Simulation summary

r²SCAN + SOC predicts that negative charge carriers (e⁻) in YScO3 (R-3) has a highest power factor over relaxation time (300 K) of 25 ×10¹⁰ W/(m K² s), a highest power factor over relaxation time (600 K) of 51 ×10¹⁰ W/(m K² s) and a highest power factor over relaxation time (900 K) of 64 ×10¹⁰ W/(m K² s).
r²SCAN + SOC gives negative charge carriers (e⁻) in Na2BeB2O5 (C2/c) a highest power factor over relaxation time (300 K) of 3.2 ×10¹⁰ W/(m K² s), a highest power factor over relaxation time (600 K) of 8.8 ×10¹⁰ W/(m K² s) and a highest power factor over relaxation time (900 K) of 16 ×10¹⁰ W/(m K² s).